Computed values

| Crystal | Space group | System | Method | Remark | Result |
|---|---|---|---|---|---|
| intermediate of the gas-phase ligand exchange NbCp(CO)4 + AlCl3 → NbCl(CO)4 + AlCpCl2 | - | singlet state, old and new bonds both present | PBE0-D3(BJ)//ωB97X-D3(BJ) | not checked against measurements | 298 K enthalpy referenced to the isolated reactants -0.2 kJ mol⁻¹ |
| oxidation by aqueous HO2⁻ of the Ge–Ge bond in germanium modeled as a GeHF2–GeH3 cluster | - | alternative path (not the lowest found) via multi-step oxidation, 3 extra explicit waters, 1 M etchant | r2SCAN-D4/SMD//B3LYP-D4 | this method missed its lab check; rough, as a constrained structure stands in for a saddle; ωB97M-V's barriers for Ge and SiGe are far above those from measured etch rates | Gibbs energy of activation at 25 °C taken as the largest increase from the reactants or any preceding minimum 75.6 kJ mol⁻¹ |
| gaseous AlBr3(PMe3) | - | name: tribromo(trimethylphosphine)aluminium | binary-encounter-Bethe (BEB) theory on Hartree-Fock orbitals with an ωB97M-V threshold | this method missed its lab check | maximum total ionisation cross section by electron impact 26.2 Å² |
| reaction SiH3N(CH3)2* → N(CH3)2* + SiH3* on Si-terminated NbSi2(10-12) precovered with 3.9 N(CH3)2 per nm² | - | A = 1.53 nm² | r2SCAN+rVV10//rev-vdW-DF2 | the same calculation in rev-vdW-DF2 missed its lab check on clean surfaces' barriers; the layer rearranges into a higher form than its reference, and a lower one may exist; the barrier may be far too high, as the top wasn't joined to the reactant; a lower path, on which other bonds change too, may exist; no saddle, as the path falls straight to the products | top of the proposed energy profile, with the gas-phase reactant as the zero of energy 0.50 eV |
| antipolar orthorhombic (Pbca) Hf0.5Zr0.5O2 with Al on 6.25% of the cation sites, Gd on 6.25% of the cation sites and compensating vacancies on 3.12% of the O sites | - | stress-free, one quasi-random Hf14Zr14Al2Gd2O62 cell | DFT-LDA | not checked against measurements | total energy relative to the ferroelectric orthorhombic phase (Pca21) -18.1 meV per formula unit |
| Co | P63/mmc | free-standing 1.19 nm diameter [10-10] nanowire, 46 atoms per repeat | r2SCAN on rescaled PBEsol geometries | not checked against measurements | excess energy with respect to bulk at 0 K 0.584 eV per atom; effective surface energy γ_eff at 0 K (excess energy per nominal area) 2.65 J/m2 |
| clean Si(111)(2×2) with adatoms | - | band of the bend of SiH bonded to four Si (2 modes per cell) at the reacting site after the step BH3(g) → BH2* + H* (at an adatom and the nearest rest atom (bare Si and bare Si)), simulation cell of 1.5 nm² | r2SCAN+rVV10 | not checked against measurements; the product may have lower forms | out-of-plane IR intensity per cell 0.0 km/mol |
| NbN | Fm-3m | shear plane (110), shear direction [1-10], constant isotropic confining pressure 8 GPa, all other stresses relaxed, stress and strain zeroed after pressurization | r2SCAN meta-GGA | in r2SCAN the structure is unstable, or nearly so, even before it's strained | strain enthalpy ΔH at shear strain γ = 19.2% 266.1 meV/atom; strain enthalpy ΔH at shear strain γ = 21% 311.4 meV/atom |